Calculated properties

When Ir on Mo's site in free-standing monolayer 2H-MoSe2 is calculated with rev-vdW-DF2, the stable defect charge q (E_F = midgap) is 0.00 e.

We ran dielectric-dependent range-separated hybrid r2SCAN on Sn adsorbed on free-standing single-layer 2H-MoS2 and found that its stable defect charge q (E_F = midgap) is 1 e, its most positive stable charge state is 2 e and its most negative stable charge state is 0.00 e.